{"formula": "triclinic Ta6WC7", "sg": "P-1, no. 2", "case": "neutral H interstitial, 42-site supercell, all Δμ = 0 relative to the elemental phases", "xc": "optPBE-vdW", "remark": "doubtful: it includes the strain energy of another functional's geometry", "defect formation energy [eV]": 2.22}
{"formula": "monoclinic Sc2HfTaC4", "sg": "P2/m, no. 10", "case": "neutral Sc-site vacancy (site 1 of 2), 32-site supercell, all Δμ = 0 relative to the elemental phases", "xc": "OFR2", "remark": "doubtful: it includes the strain energy of another functional's geometry", "defect formation energy [eV]": 7.96}
{"formula": "Hf5Sn4", "sg": "P63/mcm", "case": "neutral Hf vacancy (7-fold site), 36-atom cell, Hf-rich", "xc": "r2SCAN+SOC", "remark": "doubtful: it includes the strain energy of another functional's geometry", "defect formation energy [eV]": 1.87}
{"formula": "orthorhombic Zr5Al2Sb", "sg": "Fmmm, no. 69", "case": "neutral Zr-site vacancy (14-fold site), 32-site supercell, all Δμ = 0 relative to the elemental phases", "xc": "PET-OMat-S (machine-learned potential)", "defect formation energy [eV]": 2.35}
{"formula": "CaPt3P", "sg": "I4mm", "case": "neutral Ca interstitial, 25-atom cell, from the pure elements", "xc": "r2SCAN meta-GGA", "remark": "doubtful: the cell, or its vacuum, may be too small for this result", "defect formation energy [eV]": 2.45}
{"formula": "tetragonal Mg4Pt5Cu", "sg": "P4/mmm, no. 123", "case": "neutral Cu-on-Mg antisite defect (site 1 of 2), 40-site supercell, all Δμ = 0 relative to the elemental phases", "xc": "PET-OMAD-S (machine-learned potential)", "defect formation energy [eV]": 1.27}
{"formula": "rhombohedral AuCoO2", "sg": "R-3m, no. 166", "case": "neutral O-site vacancy, 28-site supercell, all Δμ = 0 relative to the elemental phases", "xc": "r2SCAN meta-GGA", "defect formation energy [eV]": 3.16}
{"formula": "orthorhombic CsMgAgS2", "sg": "Cmme, no. 67", "case": "neutral S-on-Ag antisite defect, 30-site supercell, all Δμ = 0 relative to the elemental phases", "xc": "DFT (PBEsol)", "defect formation energy [eV]": 1.15}
{"formula": "monoclinic K2HSBr", "sg": "P2_1/m, no. 11", "case": "neutral S-site vacancy, 40-site supercell, all Δμ = 0 relative to the elemental phases", "xc": "DFT (PBEsol)", "defect formation energy [eV]": 2.17}
{"formula": "orthorhombic MoIn2SbO8", "sg": "Cmmm, no. 65", "case": "neutral O-site vacancy (next to 2 In and 1 Sb), 24-site supercell, all Δμ = 0 relative to the elemental phases", "xc": "HSE06 hybrid DFT", "remark": "not the ground state", "defect formation energy [eV]": 3.30}
{"formula": "V5GaGe2", "sg": "C2/c", "case": "neutral V vacancy (6-fold site), 32-atom cell, from the pure elements", "xc": "rev-vdW-DF2", "remark": "doubtful: it includes the strain energy of another functional's geometry", "defect formation energy [eV]": 2.09}
{"formula": "monoclinic GeNO2", "sg": "Pm, no. 6", "case": "neutral N-site vacancy (site 1 of 2), 32-site supercell, all Δμ = 0 relative to the elemental phases", "xc": "r2SCAN+rVV10", "defect formation energy [eV]": 4.76}
{"formula": "ScIn6GaN8", "sg": "Pm", "case": "neutral Ga-on-In antisite (site 5 of 6), 32-atom cell, from the pure elements", "xc": "SevenNet-l3i5 (machine-learned potential)", "defect formation energy [eV]": -0.85}
{"formula": "monoclinic ordered Ba0.25Sr0.5Ca0.25Se", "sg": "P2/m, no. 10", "case": "neutral Ca-on-Ba antisite defect, 32-site supercell, all Δμ = 0 relative to the elemental phases", "xc": "r2SCAN meta-GGA", "defect formation energy [eV]": 0.08}
{"formula": "cubic TaIrCu4", "sg": "F-43m, no. 216", "case": "neutral Ta-site vacancy, 24-site supercell, all Δμ = 0 relative to the elemental phases", "xc": "DFT (PBEsol)", "defect formation energy [eV]": 4.05}
{"formula": "tetragonal Sr2Zn3Al5", "sg": "P-4m2, no. 115", "case": "neutral Al-on-Zn antisite defect (4-fold site), 30-site supercell, all Δμ = 0 relative to the elemental phases", "xc": "r2SCAN meta-GGA", "defect formation energy [eV]": -0.25}
{"formula": "tetragonal Ta8Zn", "sg": "I4/mmm, no. 139", "case": "neutral Ta-site vacancy (next to 12 Ta and 2 Zn), supercell of 27 atoms, under zinc-rich conditions", "xc": "SOGGA", "remark": "doubtful: it includes the strain energy of another functional's geometry", "defect formation energy [eV]": 3.48}
{"formula": "orthorhombic ZrPdSi", "sg": "Pnma, no. 62", "case": "neutral Pd-on-Zr antisite defect, 24-site supercell, all Δμ = 0 relative to the elemental phases", "xc": "vdW-DF3-opt2", "defect formation energy [eV]": 2.15}
{"formula": "monoclinic ordered In0.25Ga0.75P0.75As0.25", "sg": "Cm, no. 8", "case": "neutral P-site vacancy (site 1 of 4), 32-site supercell, all Δμ = 0 relative to the elemental phases", "xc": "r2SCAN meta-GGA", "defect formation energy [eV]": 4.07}
{"formula": "monoclinic Rb2Ag2ZrSe2Te2", "sg": "C2, no. 5", "case": "neutral Se-on-Ag antisite defect (site 2 of 2), 36-site supercell, all Δμ = 0 relative to the elemental phases", "xc": "PET-OMat-S (machine-learned potential)", "defect formation energy [eV]": 1.14}
{"formula": "BaPtPdIn2", "sg": "P4/nmm", "case": "neutral Pd vacancy, 30-atom cell, from the pure elements", "xc": "DFT (PBEsol)", "defect formation energy [eV]": 0.95}
{"formula": "monoclinic Rb2CN2", "sg": "C2/m, no. 12", "case": "neutral Rb-site vacancy, 35-site supercell, all Δμ = 0 relative to the elemental phases", "xc": "PET-OMat-S+D3(BJ) (machine-learned potential)", "defect formation energy [eV]": 1.58}
{"formula": "tetragonal La2Au4Al3Si", "sg": "P-4m2, no. 115", "case": "neutral Au-site vacancy (site 1 of 3), 30-site supercell, all Δμ = 0 relative to the elemental phases", "xc": "OFR2", "remark": "doubtful: it includes the strain energy of another functional's geometry", "defect formation energy [eV]": 1.90}
{"formula": "V5Se2S2", "sg": "C2/m", "case": "neutral S-on-Se antisite, 27-atom cell, from the pure elements", "xc": "DFT-LDA", "remark": "doubtful: it includes the strain energy of another functional's geometry", "defect formation energy [eV]": -0.75}